According to G₀W₀@r2SCAN, LiTlBaMgMoO4(PO4)2 (P-3) has a calculated band gap by G0W0 of 4.99 eV.
At the G₀W₀@r2SCAN level, CsNbOF4 (#5) shows a calculated band gap by G0W0 of 7.99 eV.
At the G₀W₀@r2SCAN level, AlB3O6 (#14) shows a calculated band gap by G0W0 of 8.91 eV.
At the G₀W₀@r2SCAN level, Li2CaS2 (#164) shows a calculated band gap by G0W0 of 5.48 eV.